Simulation summary

Experiment gives unstrained InN (wurtzite, P63mc) a bulk modulus of 125 GPa (X-ray diffraction).
Q: What does PBEsol give for wurtzite InN (space group P63mc) (+1.5% biaxial strain in the (0001) plane)?
A: The K_0 is 125 GPa.

In the lab, V (Im-3m) shows a bulk modulus of 161.9 GPa (298 K).
Task: estimate the PBEsol result for bcc V.
Answer: K_0 197 GPa

Q: What does PET-MAD-S 1.6+D3(BJ) (machine-learned potential) give for ordered Mg0.5Zn0.5Se (space group P3m1)?
A: The K_0 is 55 GPa.

Task: estimate the PBEsol result for ordered Sc0.5Al0.5N (space group P-4m2) (-0.8% equibiaxial strain in (001)).
Answer: K_0 173 GPa

Experimentally, K (Im-3m) has a bulk modulus of 3.3 GPa (300 K).
Q: What does LDA give for body-centered cubic K?
A: The K_0 is 5 GPa.

Q: What does PBEsol give for B2AsSb (space group R3m)?
A: The K_0 is 119 GPa.

Q: What does SevenNet-0 (machine-learned potential) give for VZrTiN3 (space group I4mm)?
A: The K_0 is 252 GPa.

Q: What does PET-OMAD-S (machine-learned potential) give for LaBi3 (space group Pm-3m)?
A: The K_0 is 51 GPa.

Q: What does r2SCAN give for CoCuAl2 (space group Fm-3m)?
A: The K_0 is 166 GPa.

Task: estimate the PET-MAD-S 1.6 (machine-learned potential) result for cubic Laves phase LaPt2.
Answer: K_0 128 GPa

Task: estimate the PET-OMAD-S (machine-learned potential) result for CaAgTeF (space group P4/nmm).
Answer: K_0 58 GPa

Task: estimate the PBEsol result for K4HBr3 (space group Pm-3m).
Answer: K_0 15 GPa

As measured, CuAlSe2 (chalcopyrite, I-42d) has a bulk modulus of 84 GPa.
Task: estimate the SevenNet-l3i5 (machine-learned potential) result for CuAlSe2 (space group R-3m).
Answer: K_0 62 GPa

Q: What does PET-OMAD-S (machine-learned potential) give for HfTi3H8 (space group I4/mmm) (remark: doubtful: it relaxed to a cell whose proportions differ from the given one's by over 8%)?
A: The K_0 is 148 GPa.

Task: estimate the PBEsol result for Sc3Rh2Au (space group P-3m1).
Answer: K_0 138 GPa

Q: What does PBEsol give for half-Heusler ScNiBi (space group F-43m)?
A: The K_0 is 101 GPa.

Task: estimate the PET-OMAD-S (machine-learned potential) result for AlB3P4 (space group P-43m).
Answer: K_0 132 GPa

Task: estimate the PBEsol result for WTiC2 (space group Pmm2).
Answer: K_0 293 GPa

Experimentally, SnO2 (P42/mnm) has a bulk modulus of 205 GPa.
Task: estimate the PBEsol result for cassiterite (SnO2).
Answer: K_0 190 GPa

Q: What does PBEsol give for T2-MgAl2C2 (space group P-3m1) (-1.6% equibiaxial strain in (11-20))?
A: The K_0 is 152 GPa.

Q: What does PET-OMAD-S (machine-learned potential) give for MgGeAs2 (space group I-42d)?
A: The K_0 is 55 GPa.

Q: What does PET-OMAD-S (machine-learned potential) give for SnSi2 (space group P3m1)?
A: The K_0 is 65 GPa.

In the lab, unstrained SrS (Fm-3m) shows a bulk modulus of 58 GPa.
Q: What does PBEsol give for rock-salt SrS (+1.2% equibiaxial strain in (001))?
A: The K_0 is 49 GPa.

Q: What does PET-OMAD-S (machine-learned potential) give for Ni3PtAl4 (space group Im-3m)?
A: The K_0 is 165 GPa.

Task: estimate the LDA result for Sr3SnTe4 (space group Pm-3m).
Answer: K_0 41 GPa

Q: What does PBEsol give for CaPb3S4 (space group Pm-3m)?
A: The K_0 is 61 GPa.

In the lab, ZnTe (F-43m) shows a bulk modulus of 51 GPa (zincblende).
Task: estimate the PBEsol result for ZnTe (space group F-43m).
Answer: K_0 52 GPa

Q: What does PET-OMAD-S (machine-learned potential) give for L12 Ni3Sn (space group Pm-3m)?
A: The K_0 is 174 GPa.

Q: What does PET-OMAD-S (machine-learned potential) give for Al3Ag (space group P4/mmm)?
A: The K_0 is 90 GPa.

Task: estimate the PBEsol result for Si2GeSn (space group Fmm2) (-1.5% uniaxial strain along [010]).
Answer: K_0 66 GPa

Task: estimate the r2SCAN result for Ru3Cu (space group P-6m2).
Answer: K_0 268 GPa

As measured, Mg (P63/mmc) has a bulk modulus of 35.4 GPa (hcp, polycrystal).
Q: What does PBEsol give for hcp Mg?
A: The K_0 is 37 GPa.